DFT results

According to TASK, a regular Si-Si bond with added F near the interface of SiO2 on Si0.75Ge0.25(001) strained to Si (1.6 Å into the Si0.75Ge0.25 from interface 1) (remark: one site in one model; its depth differs with its charge; the same calculation in HSE06 missed its lab check) has a +1/-1 trap level above the Si$_{0.75}$Ge$_{0.25}$ valence band edge of 0.27 eV. At the HISS level, V_Ge near the interface of HfO$_{2}$/SiO$_{2}$ on Si$_{0.75}$Ge$_{0.25}$(001) strained to Si (1.7 Å into the Si0.75Ge0.25 from interface 4, the lower (001) face of Si0.75Ge0.25 against SiO2, at a site bonded to 4 Si) (remark: one site in one model; one charge is only metastable; the defect moves or rebonds away from this site; includes a wider rearrangement of the stack; the same calculation in HSE06 missed its lab check) shows a +1/0 trap level above the Si$_{0.75}$Ge$_{0.25}$ valence band edge of -0.92 eV, a 0/-2 trap level above the Si$_{0.75}$Ge$_{0.25}$ valence band edge of 1.56 eV and a -1/-2 trap level above the Si$_{0.75}$Ge$_{0.25}$ valence band edge of 1.55 eV. At the TASK level, N on Si's site near the interface of pseudomorphic Si0.75Ge0.25 on Si(001) (3.1 Å into the Si0.75Ge0.25 from interface 1) (remark: one site in one model; the same calculation in HSE06 missed its lab check) shows a 0/-1 trap level above the Si$_{0.75}$Ge$_{0.25}$ valence band edge of 0.51 eV.